Computed values

Compound; Symmetry; System; Theory; Remark; Result
amorphous HfO2 with 6.7 OH per nm²; -; C atom (bonded to H, O and C, and to O of the surface) of intact adsorbed butanal, coverage 0.84 per nm²; r2SCAN+rVV10; "one small patch, and a learned potential made the glass; a bond of the surface opens"; "bond length C-H 1.10 Å; bond length C-O 1.39 Å; bond length C-C 1.51 Å; bond length C-O (to the surface) 1.45 Å; height above the adsorbate-free surface's top heavy atom -0.6 Å"
*Al(CH3)2Cl + *TiF4 → *Al(CH3)2ClF + *TiF3 on Al-terminated Al3Ti(110); -; -; rev-vdW-DF2; "this method missed its lab check; an adsorbate has partly split; only an estimate, as no saddle converged"; activation barrier from the separately adsorbed reactants 1.01 eV
NH adsorbed on Ru/Si-terminated CsCl-type RuSi(110); -; -; rev-vdW-DF2; this method missed its lab check; formation energy (against NH3(g) and H2(g)) -0.10 eV
zinc-blende BN; -; V_{N}, charge -1, atom: N with 4 B at 1.54 to 1.56 Å, 2.6 Å from the defect; PBEsol ΔSCF on r2SCAN geometries; such values missed their lab check; core-level N 1s binding-energy shift (relative to the perfect crystal) -0.81 eV
the reaction CH3C* → CH3* + C* on Si-terminated C49-TiSi2(021) (axes a < c < b); -; -; optB88-vdW//rev-vdW-DF2; the same calculation in rev-vdW-DF2 missed its lab check; activation barrier from the adsorbed reactant 1.40 eV
gas-phase reaction SiH3(NEt2) + H2O → SiH3(OH) + HNEt2; -; -; r2SCAN-D4//PBE0-D3(BJ); not checked against measurements; reaction enthalpy at 298 K -44.7 kJ/mol
the product complex of the gas-phase ligand exchange Al(CH3)2Cl + AlCl3 → Al(CH3)Cl2 + Al(CH3)Cl2; -; singlet; PW6B95-D3(BJ)//ωB97X-D3(BJ); not checked against measurements; enthalpy at 298 K relative to the separated reactants -150.1 kJ/mol
the reaction Al(CH3)2(Cp)* → Al(CH3)2* + (Cp)* on Al/Ni-terminated NiAl(110); -; -; rev-vdW-DF2; "this method missed its lab check; no saddle was found on the path"; "energy of the proposed path's top above the adsorbed reactant 0.05 eV; energy of the proposed path's top relative to the gas-phase reactant -1.21 eV"
electron-impact cracking of MoF5(OH) gas to MoF4(OH)⁺ + F + 2e⁻; -; -; r2SCAN-D4//ωB97X-D3(BJ); "not checked against measurements; a structure keeps a stray imaginary mode"; thermochemical threshold energy at 0 K 13.11 eV
free pair of neutral iridium and mercury atoms; -; lowest electronic state identified; scalar-relativistic r2SCAN; -; "highest occupied orbital energy (1.6 Å apart) -4.85 eV; highest occupied orbital energy (1.8 Å apart) -4.68 eV; highest occupied orbital energy (2 Å apart) -4.55 eV; highest occupied orbital energy (2.2 Å apart) -4.90 eV; highest occupied orbital energy (2.4 Å apart) -5.09 eV; highest occupied orbital energy (2.6 Å apart) -4.94 eV"
α-quartz SiO2; P3221; Nb on Si's site, net spin 2 μB at charge -1 and 1 μB at charge -2; HSE06 hybrid DFT; "a lower electronic state was found; such values missed their lab check"; relaxation energy (charge -1, from the geometry of charge -2) 3.50 eV
free pair of neutral sodium and indium atoms; -; energy: CM frame, scattering: classical, potential: repulsive part, state: lowest found; scalar-relativistic MP2; not checked against measurements; "momentum-transfer cross section (at 100 eV) 3.59 Å²; momentum-transfer cross section (at 300 eV) 2.15 Å²; momentum-transfer cross section (at 1000 eV) 1.05 Å²; momentum-transfer cross section (at 3000 eV) 0.496 Å²"
transition state for diffusion of O into the Si-terminated tetragonal WSi2(112) surface; -; 1.2 O atoms per nm², between the lowest-energy surface and subsurface (depth ≤ 2.15 Å) sites; rev-vdW-DF2; -; "height of O above the clean surface's top atoms -0.70 Å; distance from O to the nearest Si 1.79 Å; distance from O to the nearest W 2.22 Å; Bader charge of O -1.37 e"
gaseous MoO(NH2); -; name: amidooxomolybdenum; PBE0-D3(BJ)//ωB97X-D3(BJ); not checked against measurements; "vertical ionization energy 7.76 eV; adiabatic ionization energy 7.64 eV; vertical electron affinity 0.65 eV; adiabatic electron affinity 0.71 eV; anion vertical detachment energy 0.71 eV"
Bi-doped Ge (Fd-3m, 2.0×10²⁰ cm⁻³, 0.463 at.% substitutional Bi); -; periodic charge-neutral doping, pristine r2SCAN lattice constants, SOC not included, using the L-valley conduction band edge; LAK on r2SCAN geometries; "not checked against measurements; the sampled k-points may miss some valleys"; Fermi level above the conduction band edge 0.179 eV
[ZnCl3(OH)]2− in water; -; tetrahedral, spin multiplicity 1; B3LYP-D4/C-PCM with no outer waters; -; "bond length from Zn to Cl 2.340 Å; bond length from Zn to hydroxide 1.959 Å"